Calculated properties

[PBEsol] cubic B1 Fe2 Rh6(111) surface (space group Fm-3m, cubic), 4.5 Å film: electronic density of states near the Fermi level (within about 0.2 eV) = 1.204 states/eV per atom, spin polarization ratio near the Fermi energy = -4.01 %, highest spin magnetic moment among all atomic sites = 3.242 Bohr magnetons
[optB88-vdW] rhombohedral S9 Se1 Ta2 W3 (space group R3m, rhombohedral), neutral W vacancy (site 2 of 3), 45-atom cell: electronic density of states near the Fermi level (within about 0.4 eV) = 0.308 states/eV per atom
[LDA] hR24-tungsten triboride, P replacing B, 1 in 24 (remark: doubtful: it includes the strain energy of another functional's geometry): substitution energy E_sub = 2.66 eV
[r2SCAN] tetragonal Ag3 Te1(100) surface (space group I4/mmm, tetragonal), 10.7 Å film: mean nearest-neighbor separation = 2.803 Å, extent of the slab's atomic coordinates along the surface normal = 9.458 Å, minimum nearest-neighbour distance = 2.700 Å
[PET-OMAD-S (machine-learned potential)] wurtzite-stannite Ag2HgSnSe4, Cd replacing Hg, 1 in 4: substitution energy E_sub = -0.70 eV
[HSE06] tetragonal Ca3 Pt4 Y1 (space group I4/mmm, tetragonal), neutral Y-on-Ca antisite defect (8-fold site), 32-atom cell (remark: doubtful): electronic density of states near the Fermi level (within about 0.4 eV) = 0.283 states/eV per atom
[PET-OMat-S (machine-learned potential)] monoclinic Co3 Ni8 (space group C2/m, monoclinic) (remark: without LO-TO splitting): top zone-centre optical mode = 275 1/cm
[MACE-MPA-0 (machine-learned potential)] Sc2S3 (space group R-3), Zr substituting for Sc (site 1 of 3), 1 in 12: substitution energy E_sub = 0.79 eV
[LDA] NaZnSeH (space group R-3m): calculated largest eigenvalue gap in the neighborhood of the Fermi level = 1.828 eV, calculated ε(lowest unoccupied) − ε(highest occupied) = 1.828 eV
[PBEsol] monoclinic Ge1 Hf2 Si7 Ti2 (space group C2, monoclinic), neutral Si vacancy (next to 3 Hf, 5 Si and 2 Ti), 24-atom cell, from the pure elements: ΔEf = 2.79 eV
[r2SCAN] La3GeS2 (space group P-3m1), (11-20) surface, 10.6 Å film: mean nearest-neighbor separation = 2.910 Å, extent of the slab's atomic coordinates along the surface normal = 8.869 Å, minimum nearest-neighbour distance = 2.823 Å
[HSE06] Hf4CuP (space group P4/mcc), (101) surface, 4.0 Å film (remark: doubtful: it includes the strain energy of another functional's geometry): E_surf = 1.85 J m-2
[EAM (force field)] Ti2TaMo3 (space group P3m1): softest optical mode frequency at q = 0 (negative if unstable) = 129.6 1/cm
[vdW-DF2] rhombohedral Ba1 La2 O6 Ru1 (space group R-3, rhombohedral): highest spin magnetic moment among all atomic sites = 1.405 Bohr magnetons
[PET-OMat-S (machine-learned potential)] tetragonal Fe1 Pt1 Sc2 (space group P4/mmm, tetragonal): cell volume per atom = 16.5 Å^3/atom
[r2SCAN] orthorhombic ordered Si1.5Ge0.5C(100) surface (space group Pmn2_1, orthorhombic), 9.3 Å film: electron affinity (EA) = 4.71 eV
[HSE06] monoclinic Ag3 Rb1 Te2 (space group C2/m, monoclinic): bulk modulus B0 = 9 GPa
[vdW-DF2] LaAuAsH (space group P3m1): cell volume per atom = 21.3 Å^3/atom
[LDA] monoclinic niobium tetratelluride (space group C2/c, monoclinic), Ca replacing Nb, 1 in 6: calculated ε(lowest unoccupied) − ε(highest occupied) = 0.000 eV
[PBEsol] HfPt5Al (space group P4/mmm), Pd substituting for Pt (11-fold site), 1 in 20: electronic density of states near the Fermi level (within about 0.4 eV) = 0.361 states/eV per atom
[r2SCAN] Hf5ZrC2P2 (space group Amm2): ρ = 11.11 g/cc, mean nearest-neighbor separation = 2.344 Å, unit-cell parameter a = 8.595 Å, lattice parameter b = 3.419 Å, c lattice constant = 10.88 Å, mean Zr–neighbor distance (2 nearest neighbors) = 2.279 Å
[HSEsol] rhombohedral barium hafnium sulfide (space group R-3c, rhombohedral): calculated energy band gap = 1.88 eV
[r2SCAN] RbCl2F (space group P4/mmm), (110) surface, 16.8 Å film: E_surf = 0.11 J m-2
[LDA] orthorhombic Cu1 P1 S1(010) surface (space group Pnma, orthorhombic), 8.8 Å film: electronic density of states near the Fermi level (within about 0.2 eV) = 0.333 states/eV per atom